First-principles data

crystal; method; d(N_ads–Ni_surf), shortest [Å]; d(C_ads–Ni_surf), shortest [Å]; d_max(C-N) within the adsorbate [Å]; carbon–carbon bond length in the adsorbate [Å]
CH3N(CH3)CH2CN(CH3)CH3 on Ni(111); rev-vdW-DF2; 2.01; 1.91; 1.49; 1.52